Computed values

As measured, the (001) surface of MgO (Fm-3m) has a surface energy of 1.15 J/m² (rock-salt, (001) face). DFT-r2SCAN predicts that the (001) surface of MgO in Fm-3m (10.4 Å film) has a γ_surf of 1.10 J m-2.